1. ZrVTi2Ge2Si6 (space group C2, #5), lattice parameters set to HfZrTi2Ge2Si6 values: LDA theoretical band gap 0.00 eV
2. InSbSe2Te (space group R3m, #160): GLLB-SC harmonic average of the effective mass of holes over crystal directions 0.515 m₀